{"compound": "*CHCCHCHO + *O → *CHCCHCO + *OH on Rh(100)", "method": "r2SCAN+rVV10//rev-vdW-DF2", "remark": "not checked against measurements", "ΔE_rxn (species adsorbed separately) [eV]": 0.11}
{"compound": "Ni(acac)2* + O* → Ni(acac)* + CH₃C(O)₂CHC(CH₃)O* on Ni(111)", "system": "acac: acetylacetonate", "method": "optB88-vdW//rev-vdW-DF2", "remark": "this method puts whole depositions too far uphill", "ΔE_rxn (species adsorbed separately) [eV]": 1.30}
{"compound": "elementary step *SiH₂OCH(CH₃)₂ → *SiHOCH(CH₃)₂ + *H on the Si/Ti-terminated (131) facet of TiSi₂ (C54 structure, a < b < c)", "method": "r2SCAN+rVV10//rev-vdW-DF2", "remark": "not checked against measurements", "ΔE_rxn (species adsorbed separately) [eV]": 0.11}
{"compound": "decomposition of surface-bound N₂H₄ to surface-bound NH₂NH and H on Mo(110) with 7.1 coadsorbed CO per nm²", "system": "1.12 nm² cell", "method": "optB88-vdW//rev-vdW-DF2", "remark": "not checked against measurements", "ΔE_rxn (species adsorbed separately) [eV]": -0.76}
{"compound": "(111)-oriented germanium in which every top surface atom carries one H atom", "system": "etch step (*Ge)GeHF2 → *GeF + GeHF(g) (GeHF leaving), 1.25 nm² cell", "method": "rev-vdW-DF2//r2SCAN+rVV10", "remark": "r2SCAN+rVV10 missed its lab check on desorption", "ΔEr (final state: separated products) [eV]": 1.71}
{"compound": "the reaction CH3O* → CH3* + O* on Al/Ru-terminated RuAl(110)", "method": "r2SCAN+rVV10//rev-vdW-DF2", "remark": "not checked against measurements; the slab's lower magnetic state isn't used", "ΔE_rxn (species adsorbed separately) [eV]": -0.89}
{"compound": "the reaction SiICH3* → SiCH3* + I* on Si-terminated ZrSi2(021) (axes c < a < b)", "method": "RPBE//rev-vdW-DF2", "remark": "not checked against measurements", "ΔE_rxn (species adsorbed separately) [eV]": -0.84}
{"compound": "conversion of adsorbed Ti(CH₃)Cl₃ and adsorbed AlH₃ into adsorbed Ti(CH₃)Cl₂ and adsorbed AlH₃Cl on Al-terminated Al₃Ti(110)", "method": "rev-vdW-DF2", "remark": "this method puts whole depositions too far uphill", "ΔE_rxn (species adsorbed separately) [eV]": 0.24}